At the GFN1-xTB (tight binding) level, GeSi11 [Cm, no. 8] (+2.4% equibiaxial strain in (001)) shows a directional harmonic mean hole mass ⟨1/mh*⟩⁻¹ of 0.291 m_0, a strain energy of 11.22 meV per atom and a mean in-plane stress (negative in compression) of 3.275 GPa.
At the r2SCAN meta-GGA level, Cs2BiAsO4 [C2] shows a directional harmonic mean hole mass ⟨1/mh*⟩⁻¹ of 3.457 m_0.
According to DFT-LDA, ordered In0.6Ga0.4P0.8As0.2 [R3m, no. 160] has a directional harmonic mean hole mass ⟨1/mh*⟩⁻¹ of 0.122 m_0.
At the LDA+U level, alpha-TiNBr [Pmmn] (+1.5% biaxial strain in the (001) plane, other dimensions held) (remark: doubtful) shows a directional harmonic mean hole mass ⟨1/mh*⟩⁻¹ of 0.345 m_0.
According to r2SCAN meta-GGA, dizinc stannate [Pbam, no. 55] (+1% equibiaxial strain in (001)) (remark: doubtful) has a directional harmonic mean hole mass ⟨1/mh*⟩⁻¹ of 2.298 m_0.
According to r2SCAN meta-GGA, vacancy-ordered double perovskite cesium chlorostannate (remark: doubtful) has a directional harmonic mean hole mass ⟨1/mh*⟩⁻¹ of 1.922 m_0.
According to DFT (PBE), ordered Hg0.5Zn0.5S [P2, no. 3] (uniaxial [001] strain of +1.2%) has a directional harmonic mean hole mass ⟨1/mh*⟩⁻¹ of 0.813 m_0.
At the DFT (PBE) level, Hf2N2S [P63/mmc, no. 194] (-4.5% equibiaxial strain in (0001)) shows a directional harmonic mean hole mass ⟨1/mh*⟩⁻¹ of 0.429 m_0.
At the DFT (PBEsol) level, ordered Na0.5Li0.5Ta0.5Nb0.5O3 [R3, no. 146] shows a directional harmonic mean hole mass ⟨1/mh*⟩⁻¹ of 2.314 m_0.
At the r2SCAN meta-GGA level, lead(II) titanate [Pm-3m, no. 221] (at a pressure of 5 GPa) shows a directional harmonic mean hole mass ⟨1/mh*⟩⁻¹ of 0.434 m_0.
At the GFN1-xTB (tight binding) level, ordered Sn0.25Si0.75C [Cm, no. 8] shows a directional harmonic mean hole mass ⟨1/mh*⟩⁻¹ of 1.251 m_0, a modulus of rigidity (Hill average) of 114.9 GPa, a Hill-averaged Young's modulus of 287.1 GPa, a Poisson's ratio from the Hill-averaged bulk and shear moduli of 0.250 and an empirically predicted hardness HV of 17.34 GPa.
According to DFT-LDA, strontium selenogallate [Cccm, no. 66] (remark: doubtful) has a directional harmonic mean hole mass ⟨1/mh*⟩⁻¹ of 0.654 m_0.
At the AM05 level, ScNbO4 [Cmmm] (+1.2% shear strain between [100] and [001]) shows a directional harmonic mean hole mass ⟨1/mh*⟩⁻¹ of 2.178 m_0, a strain energy of 0.635 meV per atom and a shear stress σs of 1.421 GPa.
According to rev-vdW-DF2, ordered Sc2Se1.5Te1.5 [C2/m, no. 12] has a directional harmonic mean hole mass ⟨1/mh*⟩⁻¹ of 0.236 m_0.
According to DFT (PBEsol), ordered Hf0.25Zr0.75O2 [I-42m, no. 121] (remark: doubtful) has a directional harmonic mean hole mass ⟨1/mh*⟩⁻¹ of 1.496 m_0.
According to LAK, ScGa2AlO6 [Cm, no. 8] has a directional harmonic mean hole mass ⟨1/mh*⟩⁻¹ of 2.453 m_0.
At the GFN1-xTB (tight binding) level, tetragonal copper tetraiodomercurate (+1.2% equibiaxial strain in (100)) shows a directional harmonic mean hole mass ⟨1/mh*⟩⁻¹ of 1.425 m_0, a strain energy of 0.857 meV per atom and a mean in-plane stress (negative in compression) of 0.336 GPa.
According to r2SCAN meta-GGA, Na2GeO3 [Cmc21] (-1.5% biaxial strain in the (001) plane) (remark: doubtful) has a directional harmonic mean hole mass ⟨1/mh*⟩⁻¹ of 3.493 m_0.
According to DFT-LDA, ordered Mg0.5Zn0.5SiN2 [Pc, no. 7] (at a pressure of 20 GPa) has a directional harmonic mean hole mass ⟨1/mh*⟩⁻¹ of 1.091 m_0.
At the DFT-LDA level, AlBN2 [P3m1, no. 156] (-2% equibiaxial strain in (0001)) shows a directional harmonic mean hole mass ⟨1/mh*⟩⁻¹ of 0.886 m_0.
At the vdW-DF2 level, ordered Cd0.25Zn0.75O [Amm2, no. 38] (-0.5% equibiaxial strain in (001)) shows a directional harmonic mean hole mass ⟨1/mh*⟩⁻¹ of 0.261 m_0.
At the GFN1-xTB (tight binding) level, Ti3SnO8 [C2/m] shows a directional harmonic mean hole mass ⟨1/mh*⟩⁻¹ of 0.863 m_0.
At the r2SCAN meta-GGA level, manganese monoselenide [R-3m, no. 166] shows a directional harmonic mean hole mass ⟨1/mh*⟩⁻¹ of 0.305 m_0 and a maximum site-projected spin moment of 4.371 μB.
According to LAK, ordered Mg0.75Zn0.25O [Cmmm, no. 65] (ε = -2.4% along [010], all other strain components zero) (remark: doubtful) has a directional harmonic mean hole mass ⟨1/mh*⟩⁻¹ of 1.374 m_0.
At the DFT (PBE) level, H2TiWO6 [R3, no. 146] shows a directional harmonic mean hole mass ⟨1/mh*⟩⁻¹ of 1.014 m_0.
At the LAK level, Mg3Zn3S5Se [P3m1, no. 156] (uniaxial [11-20] strain of -2.25%) shows a directional harmonic mean hole mass ⟨1/mh*⟩⁻¹ of 0.518 m_0.
According to DFT (PBE), HfSiC2 [P63mc] (+1.6% biaxial strain in the (0001) plane) (remark: doubtful) has a directional harmonic mean hole mass ⟨1/mh*⟩⁻¹ of 1.555 m_0.
At the DFT (PBEsol) level, Li3Ag2F5 [Immm, no. 71] (+1.6% equibiaxial strain in (001)) shows a directional harmonic mean hole mass ⟨1/mh*⟩⁻¹ of 2.361 m_0, a strain energy of 1.692 meV per atom and a mean in-plane stress (negative in compression) of 1.567 GPa.
According to PBEsol+D3(BJ), ordered Cd0.75Zn0.25S0.5Se0.5 [Cmm2, no. 35] has a directional harmonic mean hole mass ⟨1/mh*⟩⁻¹ of 0.227 m_0.
According to rev-vdW-DF2, Sr3HfZr2O9 [P4/mmm, no. 123] (ε = +2% along [001], all other strain components zero) has a directional harmonic mean hole mass ⟨1/mh*⟩⁻¹ of 1.278 m_0.
According to GLLB-SC, tantalum(III) nitride [I41md, no. 109] (-1% equibiaxial strain in (001)) has a directional harmonic mean hole mass ⟨1/mh*⟩⁻¹ of 0.199 m_0.
At the PBEsol+D3(BJ) level, MgAl2SiO6 [P-3m1, no. 164] (+3% equibiaxial strain in (0001), other strain components zero) shows a directional harmonic mean hole mass ⟨1/mh*⟩⁻¹ of 1.252 m_0, a strain energy of 23.57 meV per atom and a mean in-plane stress (negative in compression) of 12.14 GPa.